Within PET-MAD-S 1.6 (machine-learned potential), monoclinic Mg10TlGa (space group C2) (remark: without LO-TO splitting) is found to have a highest phonon wavenumber at q = 0 (without LO–TO splitting) of 271 cm^-1.
Within SCAN, monoclinic Al3AsSb2 (space group Cc) (remark: doubtful: it includes the strain energy of another functional's geometry) is found to have a ΔE vs. Imm2 order of -2.510 meV per atom.